DFT results

Calculations on a Zn atom (neighbours O at 1.91, 1.98, 2.08 and 2.24 Å; H at 1.79 Å; nearest metal In at 3.08 Å; 1.79 Å from the defect) at interstitial H (charge -1; as H on metal; nearest metals Zn at 1.8 Å, In at 2.0 Å, Ga at 2.8 Å, Ga at 3.1 Å and In at 3.2 Å) in amorphous InGaZnO4 with HSE06 on r2SCAN geometries (remark: such values missed their lab check; a learned potential made the glass; usually not the lowest form at this charge) yield a C_Q(⁶⁷Zn) of -22.9 MHz and an EFG asymmetry parameter η of 0.75. With LAK on r2SCAN geometries, we obtain for a Zn atom (bonded to 4 O at 1.90 to 2.11 Å) in amorphous In-Ga-Zn-O (In:Ga:Zn = 1:1:2) (no defects, quench #2) (remark: such values missed their lab check; a learned potential made the glass) a C_Q(⁶⁷Zn) of 39.7 MHz. Calculations on a Zn atom (bonded to 4 O; 3.81 Å from the defect) at an O vacancy holding one H (charge -1; as H on metal; the missing O was bonded to 1 In, 1 Ga and 1 Zn; nearest metals Ga at 1.7 Å, In at 2.1 Å, Zn at 2.5 Å, Ga at 2.9 Å and Ga at 3.1 Å) in amorphous In-Ga-Zn oxide (In:Ga:Zn = 1:2:1) with HSE06 on r2SCAN geometries (remark: such values missed their lab check; a learned potential made the glass; it may ionize in a larger cell; metals trap two of the electrons, and in HSE06 such forms are almost never as stable as charge +1) yield a C_Q(⁶⁷Zn) of 17.7 MHz. Calculations on a Zn atom (bonded to 4 O; 3.57 Å from the defect) at an O vacancy holding one H (charge -1; as H on metal; the missing O was bonded to 1 In, 1 Ga and 1 Zn; nearest metals Ga at 2.0 Å, In at 2.1 Å, Zn at 2.4 Å, In at 3.2 Å and Zn at 3.5 Å) in amorphous In-Ga-Zn-O (In:Ga:Zn = 1:1:4) with r²SCAN (remark: such values missed their lab check; a learned potential made the glass; it may ionize in a larger cell; metals trap two of the electrons, and in HSE06 such forms are almost never as stable as charge +1) yield a C_Q(⁶⁷Zn) of -9.3 MHz and an EFG asymmetry parameter η of 0.87. With HSE06 on r2SCAN geometries, we obtain for a Zn atom (bonded to 3 O; to 4 O without the defect; 2.58 Å from the defect) at an O vacancy (charge 0; the missing O was bonded to 1 In and 3 Zn; nearest metals Zn at 1.6 Å, Zn at 1.7 Å, In at 2.2 Å, Zn at 2.6 Å and Zn at 3.1 Å) in amorphous In-Zn mixed oxide with a molar In-to-Zn ratio of 1:5 (remark: such values missed their lab check; a learned potential made the glass) a C_Q(⁶⁷Zn) of 41.4 MHz. Calculations on a Zn atom (bonded to 4 O; 3.27 Å from the defect) at interstitial H (charge +1; as a hydroxyl; nearest metals Zn at 2.6 Å, In at 2.8 Å, Zn at 2.8 Å, In at 2.9 Å and Ga at 3.0 Å) in amorphous In-Ga-Zn-O (In:Ga:Zn = 5:1:3) with r²SCAN (remark: such values missed their lab check; a learned potential made the glass; includes a lasting rearrangement of the glass) yield a C_Q(⁶⁷Zn) of 28.5 MHz and an EFG asymmetry parameter η of 0.80. Calculations on a Zn atom (bonded to 4 O; 3.50 Å from the defect) at an O vacancy holding one H (charge +1; as H on metal; the missing O was bonded to 1 In, 1 Ga and 2 Zn; nearest metals Zn at 1.9 Å, In at 2.0 Å, Ga at 2.9 Å, Zn at 3.5 Å and Zn at 3.6 Å) in amorphous In-Ga-Zn-O (In:Ga:Zn = 5:1:6) with LAK on r2SCAN geometries (remark: such values missed their lab check; a learned potential made the glass; includes a lasting rearrangement of the glass) yield a C_Q(⁶⁷Zn) of 26.3 MHz. Calculations on a Zn atom (bonded to 4 O at 1.95 to 2.04 Å) in amorphous Ga-Zn mixed oxide with a molar Ga-to-Zn ratio of 1:5 (no defects, quench #1) with HSE06 on r2SCAN geometries (remark: such values missed their lab check; a learned potential made the glass) yield a C_Q(⁶⁷Zn) of 15.0 MHz.